Simulation summary

## aragonite CaCO$_{3}$
DFT-r2SCAN results
remark: of the electrons alone, at long wavelengths
refractive index: 1.66
birefringence: 0.159
lab value: refractive index 1.63 (aragonite, at 589 nm, average over directions), size of the birefringence 0.155 (aragonite, at 589 nm)

## HoMnO$_{3}$ in No. 185
RPBE, Reuss's bound, as under hydrostatic pressure results
bulk modulus: 130 GPa